[r2SCAN] hexagonal Y-Ni-Al compound YNiAl (P-62m) (remark: metallic, and in good metals electrons carry most of the heat): electronic thermal conductivity from the Wiedemann–Franz law at 300 K = 19 W/m-K, B/G = 2.62, longitudinal wave speed cL = 5.27 km/s, shear wave velocity = 2.65 km/s, mean acoustic wave velocity = 2.97 km/s, T_Debye = 338 K, minimal lattice thermal conductivity (k_min) = 0.86 W/m-K
[r2SCAN] orthorhombic Hf-Rh-Pd-Pt compound HfRhPdPt (Pmmm) (remark: metallic, and in good metals electrons carry most of the heat): electronic thermal conductivity from the Wiedemann–Franz law at 300 K = 36 W/m-K, B/G = 2.21, longitudinal wave speed cL = 4.86 km/s, shear wave velocity = 2.58 km/s, mean acoustic wave velocity = 2.88 km/s, T_Debye = 344 K, minimal lattice thermal conductivity (k_min) = 0.89 W/m-K
[r2SCAN] Sc4O5 (I4/m) (remark: metallic, and in good metals electrons carry most of the heat): electronic thermal conductivity from the Wiedemann–Franz law at 300 K = 24 W/m-K, B/G = 1.65, longitudinal wave speed cL = 8.65 km/s, shear wave velocity = 5.01 km/s, mean acoustic wave velocity = 5.56 km/s, T_Debye = 731 K, minimal lattice thermal conductivity (k_min) = 2.0 W/m-K
[r2SCAN] monoclinic Sr-Ag-Al compound Sr2AgAl3 (Cm) (remark: metallic, and in good metals electrons carry most of the heat): electronic thermal conductivity from the Wiedemann–Franz law at 300 K = 15 W/m-K, B/G = 1.72, longitudinal wave speed cL = 4.52 km/s, shear wave velocity = 2.59 km/s, mean acoustic wave velocity = 2.87 km/s, T_Debye = 291 K, minimal lattice thermal conductivity (k_min) = 0.63 W/m-K
[r2SCAN] tetragonal yttrium silicide (YSi3) (I4/mmm) (remark: metallic, and in good metals electrons carry most of the heat): electronic thermal conductivity from the Wiedemann–Franz law at 300 K = 19 W/m-K, B/G = 1.79, longitudinal wave speed cL = 6.30 km/s, shear wave velocity = 3.57 km/s, mean acoustic wave velocity = 3.96 km/s, T_Debye = 453 K, minimal lattice thermal conductivity (k_min) = 1.1 W/m-K
[r2SCAN] cubic Zr-Cu-Zn compound ZrCu4Zn (F-43m) (remark: metallic, and in good metals electrons carry most of the heat): electronic thermal conductivity from the Wiedemann–Franz law at 300 K = 16 W/m-K, B/G = 2.28, longitudinal wave speed cL = 5.30 km/s, shear wave velocity = 2.79 km/s, mean acoustic wave velocity = 3.12 km/s, T_Debye = 389 K, minimal lattice thermal conductivity (k_min) = 1.1 W/m-K
[r2SCAN] tetragonal scandium silicide (ScSi2) (I41/amd) (remark: metallic, and in good metals electrons carry most of the heat): electronic thermal conductivity from the Wiedemann–Franz law at 300 K = 30 W/m-K, B/G = 1.28, longitudinal wave speed cL = 7.57 km/s, shear wave velocity = 4.68 km/s, mean acoustic wave velocity = 5.16 km/s, T_Debye = 599 K, minimal lattice thermal conductivity (k_min) = 1.4 W/m-K
[r2SCAN] TbNiSi2 (Cmcm) (remark: metallic, and in good metals electrons carry most of the heat): electronic thermal conductivity from the Wiedemann–Franz law at 300 K = 39 W/m-K, B/G = 1.79, longitudinal wave speed cL = 5.73 km/s, shear wave velocity = 3.24 km/s, mean acoustic wave velocity = 3.61 km/s, T_Debye = 424 K, minimal lattice thermal conductivity (k_min) = 1.1 W/m-K
[r2SCAN] MgAg2In (Fm-3m) (remark: metallic, and in good metals electrons carry most of the heat): electronic thermal conductivity from the Wiedemann–Franz law at 300 K = 120 W/m-K, B/G = 3.09, longitudinal wave speed cL = 3.82 km/s, shear wave velocity = 1.82 km/s, mean acoustic wave velocity = 2.04 km/s, T_Debye = 229 K, minimal lattice thermal conductivity (k_min) = 0.59 W/m-K
[r2SCAN] cubic nickel indium carbide (Ni6In2C) (Fm-3m) (remark: metallic, and in good metals electrons carry most of the heat): electronic thermal conductivity from the Wiedemann–Franz law at 300 K = 39 W/m-K, B/G = 3.44, longitudinal wave speed cL = 5.19 km/s, shear wave velocity = 2.38 km/s, mean acoustic wave velocity = 2.68 km/s, T_Debye = 350 K, minimal lattice thermal conductivity (k_min) = 1.1 W/m-K
[r2SCAN] tetragonal Ca-Zr-Ir compound CaZrIr2 (P4/mmm) (remark: metallic, and in good metals electrons carry most of the heat): electronic thermal conductivity from the Wiedemann–Franz law at 300 K = 170 W/m-K, B/G = 2.20, longitudinal wave speed cL = 4.27 km/s, shear wave velocity = 2.27 km/s, mean acoustic wave velocity = 2.53 km/s, T_Debye = 284 K, minimal lattice thermal conductivity (k_min) = 0.69 W/m-K
[r2SCAN] γ′-Fe3PtN (remark: metallic, and in good metals electrons carry most of the heat): electronic thermal conductivity at 300 K from the Wiedemann–Franz law (PBEsol) = 32 W/m-K, B/G = 2.98, longitudinal wave speed cL = 5.35 km/s, shear wave velocity = 2.58 km/s, mean acoustic wave velocity = 2.90 km/s, T_Debye = 383 K, minimal lattice thermal conductivity (k_min) = 1.2 W/m-K